DFT results

According to r²SCAN+rVV10, triclinic CsF₅Pd [P1̄, No. 2] (treated as non-magnetic) has a formation enthalpy of -2.1 eV/atom.
At the DFT-PBE level, orthorhombic LiPSr [Pnma, No. 62] shows a formation enthalpy of -1.0 eV/atom.
According to DFT-PBE, rhombohedral Co₃FeO₆ [R3, No. 146] has a formation enthalpy of -1.1 eV/atom.
According to r²SCAN+U, rhombohedral F₄MnNa₄O [R3m, No. 160] has a formation enthalpy of -2.7 eV/atom.
At the DFT-r2SCAN level, cubic Cu₃O₁₂RbV₄ [Im3̄, No. 204] shows a formation enthalpy of -1.9 eV/atom.
According to r²SCAN+U, CrVF4 [P21/c] has a formation enthalpy of -2.8 eV/atom.
According to DFT-r2SCAN, Mn2PdPt [Pmmm] has a formation enthalpy of -0.7 eV/atom.
At the DFT-r2SCAN level, rhombohedral Al₃TiY₂ [R3̄m, No. 166] shows a formation enthalpy of -0.5 eV/atom.